Relaxed structures from a DFT study of an ordered monolayer of the amine C12H27N (R-NH2 → RNH2*, R = dodecyl) on bare CoSi2(111), ending in a Si-Co-Si trilayer

They can include metastable forms, forms that only their symmetry keeps from distorting, and reference structures, such as a clean host or a free molecule. Many lattices were held, and may come from another functional. Learned potentials proposed many of the starting structures, and made any amorphous part.

A slab (24 C, 15 Co, 54 H, 2 N and 30 Si atoms), relaxed in rev-vdW-DF2 with the first 15 atoms held:
125
Lattice="-9.3821 3.2501 0 0 -6.5001 0 0 0 42" pbc="T T F"
Si -5.629 -3.25 1
Si -1.876 -3.25 1
Si -7.506 0 1
Si -3.753 0 1
Si 0 0 1
Co -3.753 -4.333 1.766
Co 0 -4.333 1.766
Co -5.629 -1.083 1.766
Co -1.877 -1.083 1.766
Co -7.506 2.167 1.766
Si -1.877 -5.417 2.532
Si -7.506 -2.167 2.532
Si -3.753 -2.167 2.532
Si 0 -2.167 2.532
Si -5.629 1.083 2.532
Si -5.623 -1.081 4.046
Si -7.491 2.169 4.049
Si -3.752 -4.351 4.05
Si -9.366 -1.101 4.051
Si -1.865 -1.107 4.062
Co -1.87 -5.44 4.873
Co -7.485 -2.161 4.888
Co -3.753 -2.176 4.883
Co -9.362 1.072 4.884
Co -5.63 1.086 4.89
Si -1.87 -3.251 5.649
Si -5.626 -3.251 5.732
Si -7.488 0 5.739
Si -3.752 -0.008 5.689
Si -9.367 3.245 5.679
Si -1.864 -5.435 7.191
Si -7.481 -2.163 7.206
Si -3.741 -2.183 7.216
Si -9.356 1.061 7.211
Si -5.614 1.073 7.208
Co -1.853 -3.272 7.939
Co -3.733 -0.02 7.998
Co -9.376 3.233 7.981
Co -5.61 -3.254 8.053
Co -7.484 -0.011 8.077
Si -3.732 -4.354 8.706
Si -9.373 -1.109 8.714
Si -1.86 -1.084 8.723
Si -7.497 2.171 8.668
Si -5.609 -1.087 8.763
H -2.33 -2.468 10.606
N -1.924 -1.518 10.645
H -1.941 -5.244 10.979
H -0.94 -1.631 11.018
H -8.28 0.628 11.014
H -3.692 -0.465 11.12
H -7.543 -3.553 11.167
C -2.711 -0.663 11.588
N -8.521 1.215 11.828
C -1.963 0.624 11.888
H -6.445 1.797 11.943
C -7.465 2.234 12.008
H -0.909 -6.126 12.115
H -6.736 -1.682 12.515
H -2.877 -1.241 12.515
H -1.512 -3.268 12.596
H -8.537 0.585 12.639
H -3.567 -4.718 12.792
C -2.56 -5.096 13.062
C -7.611 -3.497 13.312
H -8.642 -3.108 13.391
H -5.586 -2.713 13.377
C -6.626 -2.329 13.409
C -1.651 -3.936 13.466
H -0.642 -4.342 13.683
H -5.919 0.325 13.934
H -2.703 0.729 13.928
H -1.086 -1.302 14.078
H -7.473 2.325 14.176
H -3.134 -2.715 14.48
C -2.115 -3.112 14.666
C -6.831 -1.498 14.674
H -7.87 -1.109 14.686
C -5.863 -0.328 14.828
H -4.822 -0.71 14.857
C -1.158 -1.957 14.967
H -0.137 -2.365 15.115
H -5.217 -4.171 15.401
H -0.566 -5.795 15.541
H -2.205 -3.766 15.555
H -6.754 -2.154 15.563
H -2.563 -0.724 16.062
C -6.142 0.494 16.086
H -7.183 0.871 16.05
C -1.535 -1.118 16.187
C -5.189 1.669 16.291
C -0.571 0.044 16.429
H -4.149 1.292 16.351
H -8.92 2.9 16.511
H -4.551 -2.187 16.89
H -9.31 -0.561 17
H -6.098 -0.17 16.972
H -1.568 -1.765 17.084
C -5.506 -4.015 17.545
H -6.541 -3.627 17.477
H -1.926 -5.234 17.597
C -0.893 -5.629 17.674
H -3.509 -3.246 17.845
C -4.542 -2.853 17.776
C -9.305 -1.218 17.892
H -8.273 -1.613 17.968
H -3.916 -0.217 18.33
H -5.493 1.818 18.428
H -8.646 1.45 18.461
H -0.887 0.215 18.565
C -4.853 -2.033 19.028
H -5.892 -1.65 18.969
C -0.237 -3.635 19.135
H -1.271 -3.246 19.061
C -3.893 -0.86 19.229
H -2.859 -1.247 19.293
C -8.644 0.776 19.334
H -7.613 0.407 19.46
H -4.824 -2.692 19.917
H -0.223 -4.29 20.026
H -8.896 1.375 20.223
H -5.219 0.397 20.426
C -4.199 -0.021 20.469
H -3.497 0.822 20.57
H -4.131 -0.627 21.387

A slab (24 C, 15 Co, 54 H, 2 N and 30 Si atoms), relaxed in rev-vdW-DF2 with the first 15 atoms held:
125
Lattice="-9.3821 3.2501 0 0 -6.5001 0 0 0 42" pbc="T T F"
Si -5.629 -3.25 1
Si -1.876 -3.25 1
Si -7.506 0 1
Si -3.753 0 1
Si 0 0 1
Co -3.753 -4.333 1.766
Co 0 -4.333 1.766
Co -5.629 -1.083 1.766
Co -1.877 -1.083 1.766
Co -7.506 2.167 1.766
Si -1.877 -5.417 2.532
Si -7.506 -2.167 2.532
Si -3.753 -2.167 2.532
Si 0 -2.167 2.532
Si -5.629 1.083 2.532
Si -3.739 -4.347 4.048
Si -1.874 -1.093 4.047
Si -9.377 -1.087 4.064
Si -5.628 -1.1 4.062
Si -7.5 2.152 4.05
Co -1.86 -5.425 4.885
Co -7.511 -2.18 4.881
Co -3.754 -2.175 4.875
Co -0.001 -2.161 4.886
Co -5.619 1.072 4.865
Si -7.503 0 5.646
Si 0 -6.496 5.726
Si -5.628 -3.253 5.672
Si -1.869 -3.25 5.667
Si -3.748 -0.004 5.668
Si -1.856 -5.423 7.21
Si -7.499 -2.2 7.203
Si -3.748 -2.17 7.196
Si -9.375 1.095 7.217
Si -5.609 1.084 7.184
Co -7.484 -0.021 7.939
Co -5.628 -3.26 7.977
Co -1.879 -3.254 7.957
Co -3.733 -0.001 7.961
Co -9.367 -3.242 8.064
Si -5.613 -1.085 8.632
Si -3.76 -4.336 8.694
Si -9.354 -1.063 8.683
Si -1.886 -1.082 8.723
Si -7.49 2.134 8.718
H -0.717 -2.903 10.507
N -0.234 -3.815 10.625
N -5.359 -1.064 10.621
H -1.815 -5.184 10.657
H -7.205 -2.075 10.678
H -4.436 -1.51 10.752
H -5.245 -0.07 10.867
H -8.712 -0.39 11.081
C -1.087 -4.767 11.379
C -6.438 -1.745 11.405
H -5.406 -3.617 11.454
H -0.443 -5.601 11.701
H -7.762 2.416 12.04
H -2.352 -3.215 12.136
H -6.889 -1.009 12.096
C -5.93 -2.955 12.173
H -3.556 1.114 12.382
C -1.83 -4.108 12.533
C -7.079 -3.72 12.834
H -5.19 -2.642 12.936
H -1.708 -0.403 13.145
H -5.974 0.935 13.052
C -2.853 -5.049 13.171
H -1.116 -3.748 13.299
H -7.673 -3.033 13.47
H -8.38 0.392 13.55
C -6.592 1.606 13.681
H -3.46 -4.483 13.901
H -4.016 -1.009 13.853
C -2.248 0.234 13.873
C -7.711 0.798 14.335
H -5.91 1.98 14.47
H -1.49 -5.923 14.605
H -6.536 -1.004 14.587
C -3.298 -0.609 14.596
H -2.099 -2.404 14.743
H -8.344 1.468 14.95
H -8.924 -1.622 15.085
C -7.181 -0.345 15.202
H -3.892 0.042 15.267
H -4.476 -3.003 15.38
C -2.705 -1.76 15.407
C -8.27 -1.185 15.866
H -6.517 0.073 15.984
H -7.056 -2.958 16.129
C -3.755 -2.607 16.123
H -2.56 -4.41 16.24
H -2.001 -1.349 16.155
H -8.923 -0.53 16.476
H -0.048 -0.355 16.626
C -7.71 -2.306 16.742
H -4.348 -1.963 16.8
C -3.157 -3.768 16.917
H -4.912 1.47 16.891
C -8.789 -3.155 17.41
H -7.053 -1.869 17.52
C -4.203 -4.617 17.636
H -2.44 -3.369 17.661
H -7.546 1.597 17.706
H -2.986 0.099 17.788
H -0.072 -5.752 18.008
H -0.559 -2.313 18.117
H -4.807 -3.97 18.301
C -8.23 2.235 18.3
H -5.357 -0.515 18.399
C -3.601 0.739 18.451
C -9.318 1.361 18.926
H -7.609 -3.818 19.101
H -2.901 -5.347 19.204
H -8.098 -0.427 19.204
C -4.65 -0.122 19.155
H -3.452 -1.94 19.291
H -0.612 -1.254 19.529
C -8.764 0.229 19.79
H -5.253 0.516 19.828
C -4.045 -1.281 19.946
H -0.188 -3.646 20.206
H -4.822 -1.896 20.428
H -8.178 0.624 20.636
H -3.373 -0.912 20.739
